- Ti2GaC MAX phase (P63/mmc): r²SCAN formation energy -0.9 eV/atom
- rhombohedral Mo2Ni3Pt3 (R-3m), superlattice with a 1 + 1 repeat: r²SCAN (remark: doubtful) magnetic moment per atom 0.5 μ_B/atom
- tetragonal Hf2AuAl (I4/mmm): SOGGA volume 18 Å^3/atom
- monoclinic La2NiPtGe4 (C2/m), superlattice with a 2 + 2 repeat: GGA-PBEsol calculated VBM–CBM gap 0.0 eV